Computed values

| Crystal | Space group | System | Method | Remark | Result | observed |
|---|---|---|---|---|---|---|
| Al5BN6 | R3 | +1% biaxial strain in the (0001) plane | TPSS | - | hole effective mass (harmonic mean over directions) 0.677 m0 | - |
| CsBaI₃ | Pnma | uniaxially strained by -0.75% along [001] | DFT (r2SCAN) | - | hole effective mass (harmonic mean over directions) 1.157 m0; energy difference ΔE with respect to the unstrained lattice 0.085 meV per atom; σ (uniaxial, tension positive) -0.049 GPa | - |
| Ge₂Ga₂Te₅ | P3̄m1 | 2 GPa | rVV10 | - | a 4.154 Å; c 16.37 Å; density ρ 6.263 g/cm3; mean NN distance 2.863 Å; min. Ge–1NN distance 2.922 Å; distance from Ge to its farthest first-shell neighbor 2.996 Å | - |
| K₂LiSbI₆ | Fm3̄m | - | DFT (LDA) | - | cell volume per atom 37.3 Å³ per atom | - |
| ordered Cd₀.₂₅Zn₀.₇₅O | Cm | - | vdW-DF2 | - | conduction-band effective mass 0.10 m0 | - |
| In2GaBN4 | P3m1 | - | DFT (PBEsol) | - | cell volume per atom 12.0 Å³ per atom | - |
| InAl₃P₂As₂ | Pmm2 | - | MS2 | doubtful: it includes the strain energy of another functional's geometry | enthalpy of formation -0.55 eV per atom | - |
| Mg₃S₂Se | P3̄m1 | (112̄0) in-plane biaxial strain of +2% | GW (G0W0 from PBE) | - | theoretical smallest direct gap 3.871 eV | - |
| SiC | Imm2 | -3% biaxial strain in the (001) plane | DFT (PBEsol) | - | theoretical electronic band gap 0.00 eV | unstrained SiC (phase not stated): band gap 3.0 eV (indirect) |
| Sc₅InN₆ | C2/m | (001) in-plane biaxial strain of +1.6% | DFT (PBE) | - | distance from In to its farthest first-shell neighbor 2.374 Å; relative change in the (001) interplanar spacing -1.036 % | - |
| O1-NiO₂ | P3̄m1 | (0001) in-plane biaxial strain of -1.5% | r2SCAN+rVV10 | - | cell volume per atom 9.5 Å³ per atom | - |
| CrMnSi₂ | P2₁ | uniaxially strained by +3% along [010] | DFT (PBE) | - | a 4.545 Å; b-axis length 4.681 Å; c 4.553 Å; density ρ 5.592 g/cm3; mean NN distance 2.319 Å; min. Mn–1NN distance 2.297 Å | - |
| ordered Cr₂S₁.₅Se₁.₅ | R3 | uniaxially strained by +1.6% along [0001] | DFT (r2SCAN) | - | hole effective mass (harmonic mean over directions) 0.308 m0; max. atomic spin moment m_s 2.984 Bohr magnetons; energy difference ΔE with respect to the unstrained lattice 1.295 meV per atom; σ (uniaxial, tension positive) 1.412 GPa | - |
| Ca₅CdO₆ | Cm | +1.5% uniaxial deformation along [100], cell otherwise fixed | DFT (PBEsol) | - | mean NN distance 2.270 Å; min. Ca–1NN distance 2.265 Å; distance from Ca to its farthest first-shell neighbor 2.423 Å | - |
| WFe | Cmmm | uniaxially strained by +2% along [001] | TPSS | - | theoretical electronic band gap 0.00 eV | - |
| Mg₂PCl | R3m | - | PBE+D3 | doubtful: the gap is so narrow that the bands may be inverted | conduction-band effective mass 0.18 m0 | - |
| TiO₂-II | Pbcn | uniaxially strained by -3% along [010] | hybrid DFT (HSE06) | - | theoretical smallest direct gap 4.059 eV | unstrained TiO2 (anatase, I41/amd): smallest direct gap 3.5 eV |
| Li2TaNbO6 | R3 | - | DFT (PBEsol) | doubtful | conduction-band effective mass 1.33 m0 | - |
| gamma-Si₃N₄ | - | - | DFT (PBE) | - | theoretical electronic band gap 3.41 eV | band gap 4.8 eV (c (cubic)) |
| δ-TaN | Fm-3m | - | DFT (PBE) | - | mean density of states in a window of roughly ±0.2 eV centred on E_F 0.422 states/eV per atom; mean carrier speed at the Fermi energy 9.460 10⁵ m/s | - |
| Ti₈Al₂C₃N₃ | P3̄m1 | - | DFT (LDA) | doubtful: the average over energy may be far from the value at the Fermi level itself, and can even change the other way | mean density of states in a window of roughly ±0.4 eV centred on E_F 0.451 states/eV per atom | - |
| Co₂Ni₃Cu₂ | Cm | uniaxially strained by -1.6% along [001] | DFT (PBEsol) | - | a 8.231 Å; b-axis length 2.477 Å; c 7.308 Å; density ρ 9.425 g/cm3; mean NN distance 2.423 Å; min. Cu–1NN distance 2.459 Å | - |
| RuCoPt2Si8 | P2/m | - | PET-OMat-S (machine-learned potential) | - | Voigt–Reuss–Hill shear modulus 34.47 GPa; Hill-averaged Young's modulus 96.04 GPa | - |
| In2Ga4ScAlS12 | P1 | - | DFT (r2SCAN) | - | theoretical electronic band gap 1.34 eV | - |